Simulation summary

When a 2D sheet of triclinic NbSeSBr2 (P-1, no. 2) (layer count 1) is calculated with PET-OMat-S+D3(BJ) (machine-learned potential), the E_f is -0.9 eV per atom.

When orthorhombic InGa2P2As (Imm2, no. 44) is calculated with PBE+D4 (remark: doubtful: it includes the strain energy of another functional's geometry), the E_f is -0.3 eV per atom.

We ran PET-OMat-S (machine-learned potential) on monoclinic TaZrTe3S (Pm, no. 6) (remark: doubtful: it includes the strain energy of another functional's geometry) and found that its E_f is -0.7 eV per atom.

We ran WC on orthorhombic BaSrTiVO6 (Pmmm, no. 47) and found that its E_f is -3.2 eV per atom.